Q: What does ωB97M-V//ωB97X-D3(BJ) give for the gas-phase dissociation AsCl2(OEt)⁻ → AsCl2⁻ + OEt (remark: not checked against measurements; a ground state's spin is unsure; a structure keeps a stray imaginary mode)?
A: The dissociation energy at 0 K is 2.71 eV.

Q: What does ωB97M-V//ωB97X-D3(BJ) give for the gas-phase dissociation TaMeCl2⁺ → TaCl2⁺ + CH3 (remark: not checked against measurements)?
A: The dissociation energy at 0 K is 3.68 eV.

Task: estimate the ωB97M-V//ωB97X-D3(BJ) result for cleavage of free Ir(CO)<sub>3</sub>(NO)⁺ into Ir(CO)<sub>2</sub>(NO) and CO with the charge remaining on Ir(CO)<sub>2</sub>(NO) (remark: not checked against measurements; far from the other functionals).
Answer: dissociation energy at 0 K 1.81 eV

Task: estimate the ωB97M-V//ωB97X-D3(BJ) result for the gas-phase dissociation TaI3⁺ → TaI2⁺ + I (remark: not checked against measurements; includes a large, rough spin-orbit shift).
Answer: dissociation energy at 0 K 3.54 eV

Task: estimate the ωB97M-V//ωB97X-D3(BJ) result for the gas-phase dissociation TiCl3(NHMe)⁺ → TiCl2(NHMe) + Cl⁺ (remark: not checked against measurements; the ion is at best metastable).
Answer: dissociation energy at 0 K 7.70 eV

Q: What does ωB97M-V//ωB97X-D3(BJ) give for the gas-phase dissociation ZnCl(OPh)⁺ → Zn(OPh)⁺ + Cl (remark: not checked against measurements; a ground state's spin is unsure)?
A: The dissociation energy at 0 K is 4.01 eV.

Task: estimate the ωB97M-V//ωB97X-D3(BJ) result for the unimolecular decomposition PbOCl⁻ → O⁻ + PbCl in vacuum (remark: not checked against measurements).
Answer: dissociation energy at 0 K 4.13 eV

Task: estimate the ωB97M-V//ωB97X-D3(BJ) result for gas-phase elimination of atomic chlorine from SnCl<sub>2</sub>(OH)⁺ yielding SnCl(OH)⁺ (remark: not checked against measurements).
Answer: dissociation energy at 0 K 3.06 eV

Task: estimate the ωB97M-V//ωB97X-D3(BJ) result for the gas-phase dissociation MoBr(CO)⁺ → MoBr⁺ + CO (remark: not checked against measurements).
Answer: dissociation energy at 0 K 1.37 eV

Q: What does ωB97M-V//ωB97X-D3(BJ) give for the gas-phase dissociation BH3(thf)⁻ (in loosely held pieces) → BH2(thf) + H⁻ (thf: tetrahydrofuran) (remark: not checked against measurements; the ion is at best metastable; a dipole-bound anion wouldn't show in this basis)?
A: The dissociation energy at 0 K is 3.07 eV.

Q: What does ωB97M-V//ωB97X-D3(BJ) give for gas-phase elimination of atomic chlorine from CHF<sub>2</sub>Cl⁺ yielding CHF<sub>2</sub>⁺ (remark: not checked against measurements; may be wrong, to judge by measurements)?
A: The dissociation energy at 0 K is 0.43 eV.

Q: What does ωB97M-V//ωB97X-D3(BJ) give for the gas-phase dissociation WOF⁺ → WO⁺ + F (remark: not checked against measurements)?
A: The dissociation energy at 0 K is 5.06 eV.

Task: estimate the ωB97M-V//ωB97X-D3(BJ) result for the gas-phase dissociation Ru(allyl)Cl(CO)⁺ → Ru(allyl)Cl + CO⁺ (remark: not checked against measurements).
Answer: dissociation energy at 0 K 7.77 eV

Q: What does ωB97M-V//ωB97X-D3(BJ) give for the splitting of gaseous NbS⁻ into a neutral niobium atom and a singly charged sulfur anion (remark: not checked against measurements; unsure, as CCSD(T) disagrees; a ground state's spin is unsure; spin-contaminated)?
A: The dissociation energy at 0 K is 4.33 eV.

Task: estimate the ωB97M-V//ωB97X-D3(BJ) result for the gas-phase dissociation ZrCl(OH)⁻ → ZrCl⁻ + OH (remark: not checked against measurements).
Answer: dissociation energy at 0 K 5.63 eV

Q: What does ωB97M-V//ωB97X-D3(BJ) give for the gas-phase dissociation SnMe3⁻ → SnMe2⁻ + CH3 (remark: not checked against measurements)?
A: The dissociation energy at 0 K is 2.51 eV.